Simulation summary

ordered InP₀.₅Sb₀.₅ [R-3m] by PET-OMat-S (machine-learned potential) => lowest optical-branch frequency at the BZ center (negative for an imaginary mode) 60.20 cm^-1
LuMn₂Sb₂ [P-3m1] by PET-OMat-S (machine-learned potential) => lowest optical-branch frequency at the BZ center (negative for an imaginary mode) 59.13 cm^-1
wurtzite aluminum antimonide [P6₃mc], +1.5% shear deformation between [11-20] and [0001] by DFT (PBE) => lowest optical-branch frequency at the BZ center (negative for an imaginary mode) 47.28 cm^-1
IrRhAg6 [P-6m2] by PET-OMAD-S (machine-learned potential) => lowest optical-branch frequency at the BZ center (negative for an imaginary mode) 80.21 cm^-1
ordered Ge₀.₂₅Si₀.₇₅ [P3m1], under uniaxial strain of +1.6% in the [0001] direction by MACE-MPA-0 (machine-learned potential) => lowest optical-branch frequency at the BZ center (negative for an imaginary mode) 116.4 cm^-1
NaLuSe₂ [R-3m], in the NaLuS₂ lattice by PET-MAD-S 1.6 (machine-learned potential) => lowest optical-branch frequency at the BZ center (negative for an imaginary mode) 131.5 cm^-1
Li₂GaAlGe₂ [R3m] by DFT (PBE) => lowest optical-branch frequency at the BZ center (negative for an imaginary mode) 67.81 cm^-1
cobalt aluminide (CoAl) [P2₁3] by DFT (PBE) => lowest optical-branch frequency at the BZ center (negative for an imaginary mode) 138.1 cm^-1
LaZnPO [P4/nmm] by PW91 => lowest optical-branch frequency at the BZ center (negative for an imaginary mode) 62.73 cm^-1
BaSr₂Zr₃O₉ [P-3m1], in the BaSr₂Ti₃O₉ lattice by DFT (r2SCAN) => lowest optical-branch frequency at the BZ center (negative for an imaginary mode) -232.3 cm^-1
LaAgO2 [R-3m], +2% uniaxial strain along [0001], other dimensions held by DFT-LDA => lowest optical-branch frequency at the BZ center (negative for an imaginary mode) 87.22 cm^-1
Ni2PI [R-3m] by MACE-MPA-0 (machine-learned potential) (remark: doubtful: it relaxed to a cell whose proportions differ from the given one's by over 8%) => lowest optical-branch frequency at the BZ center (negative for an imaginary mode) -46.94 cm^-1